Computed values

Mn-Bi compound MnBi (space group P6<sub>3</sub>/mmc), (10-10) face, 7.3 Å thick film by r2SCAN -> net magnetic moment 1.88 μB per atom
NaCuSe (sodium copper selenide) (space group P4/nmm), (100) face, 10.1 Å thick film by PBEsol (remark: doubtful: the gap is so narrow that the bands may be crossed or inverted) -> calculated smallest direct gap 0.072 eV
Pt3TeSSe4 (space group Cm), Br substitutional on Se (Br_Se) (site 1 of 4), 1 in 12 by r2SCAN+rVV10 -> density of states within about 0.4 eV of the Fermi level 0.288 states/eV per atom
Sc3InN4 (space group P4/mmm), O substituting for N (next to 1 In and 5 Sc), 1 in 16 by LDA (remark: doubtful: it includes the strain energy of another functional's geometry) -> substitution energy -2.74 eV
B<sub>4</sub>P<sub>3</sub>N (space group P-43m) by PBE -> density 3.053 g/cm³, mean distance to the nearest neighbour 1.796 Å, lattice constant a 4.339 Å, mean distance from N to its 4 nearest neighbours 1.708 Å, mean distance from P to its 4 nearest neighbours 1.942 Å
LiLaVO<sub>4</sub> (lithium lanthanum vanadium oxide) (space group P4/nmm) by PBE -> net magnetic moment 0.11 μB per atom
Zn<sub>5</sub>SSe<sub>2</sub>Te<sub>2</sub> (11-20) surface (space group R3m), 8.3 Å thick film by PBE -> surface energy 0.21 J/m²
In2Ga2Se3Te (space group P3m1), S substituting for Se (site 1 of 3), 1 in 12 by PBE+D3(BJ) -> calculated widest gap near the Fermi level 0.202 eV, calculated gap between filled and empty levels 0.202 eV
PdTeSe (space group P21/c), (010) surface, 9.6 Å film by PBE -> work function 4.78 eV
ordered Sb<sub>2</sub>S<sub>1.5</sub>Se<sub>1.5</sub> (space group Pmc2<sub>1</sub>), sheet, 2-layer-thick film by PBE+D3(BJ) -> cleavage energy 0.60 J/m²
ordered InBr<sub>0.25</sub>Cl<sub>0.75</sub>, sheet by PET-OMat-S (machine-learned potential) (remark: doubtful: the cell and its end members may not have kept one structure) -> energy of mixing from InCl and InBr as such sheets 4.607 meV/atom
Al<sub>7</sub>P<sub>3</sub>As<sub>4</sub> (space group C2), Ge replacing Al (Ge<sub>Al</sub>) (site 2 of 4), sublattice concentration 1/14 by PBE -> lattice constant a 12.65 Å, lattice constant b 5.646 Å, lattice constant c 8.920 Å, mean distance from the doped site to its 4 nearest neighbours 2.516 Å, change in volume per atom 0.743 %
ordered CdS<sub>0.6</sub>Se<sub>0.4</sub> (space group Cm) by PBE -> shortest distance between two atoms 2.565 Å
Cs<sub>4</sub>SnPb<sub>3</sub>I<sub>12</sub> (cesium tin lead iodide) (space group Pm) by PET-OMat-S (machine-learned potential) -> volume 48.2 Å³ per atom
anhydrite (CaSO<sub>4</sub>), neutral S vacancy defect (Vac<sub>S</sub>), cell size N<sub>atoms</sub> = 36 by PBEsol -> mean outward shift of the defect site's first shell of neighbours -0.223 Å, largest shift of a host atom 0.236 Å
Ru<sub>3</sub>PtO<sub>8</sub> (ruthenium platinum oxide) (space group Cmmm) by LDA (remark: doubtful: it includes the strain energy of another functional's geometry) -> formation energy -1.29 eV per atom